DFT results

crystal	symmetry	theory	result
AcCoIO6	P312	r2SCAN	iodine electric field gradient (V_zz) 1.30 ×10²¹ V/m²; asymmetry parameter of the electric field gradient at I 0.33; I quadrupolar coupling constant C_Q (absolute value) 21.7 MHz; highest I NQR frequency 6.37 MHz; oxygen electric field gradient (V_zz) 13.6 ×10²¹ V/m²; asymmetry parameter of the electric field gradient at O 0.23
C34H42Si4	P-1, triclinic	r2SCAN+rVV10	calculated minimum direct band gap 1.38 eV
SrFeIrO5	P-1, triclinic	r2SCAN+U	electron mass parallel to the b-axis 0.99 m0; electron effective mass at 15° from the normal to the bc plane 22 m0; m_e* at 16° from [10−1] 44 m0
TbNi12B6	R-3m, rhombohedral	r2SCAN	Tb 5d projected DOS at the Fermi level (states/eV per Tb atom) 0.40; Ni 3d projected DOS at the Fermi level (states/eV per Ni atom) 0.51; B 2p projected DOS at the Fermi level (states/eV per B atom) 0.27
Fe7CoN2	Fm-3m	r2SCAN	bare conduction-electron plasma energy E_p 3.19 eV; lowest bulk plasmon energy 12.63 eV; absorptance averaged over the solar spectrum in the opaque limit 47 %; luminous transmittance of a 10 nm thick film 27 %; average interband ε₂ between 800 and 2500 nm 34
Ce2YNi2Si2	R-3m, rhombohedral	r2SCAN	silicon electric field gradient (V_zz) 2.59 ×10²¹ V/m²; asymmetry parameter of the electric field gradient at Si 0.00
Ag(AsF6)2	P-1	r2SCAN+rVV10	45 component of the elastic stiffness tensor in Voigt notation -3.8 GPa; 46 component of the elastic stiffness tensor in Voigt notation -1.7 GPa; 56 component of the elastic stiffness tensor in Voigt notation -1.7 GPa
KNiTiS3	P21/m	r2SCAN	separation of the two highest valence bands in the VBM spin channel 0.13 eV